DFT results

Q: What does GGA-PBEsol give for monoclinic SrZn₂Cl₆ [C2/m, No. 12]?
A: The volume is 28 Å³/atom.

Q: What does r²SCAN give for HfAu2In [P4/mmm]?
A: The resistivity times mean free path, ρλ (in the basal plane) is 9.686 10⁻¹⁶ Ω m² and the resistivity times mean free path, ρλ (along c) is 13.21 10⁻¹⁶ Ω m².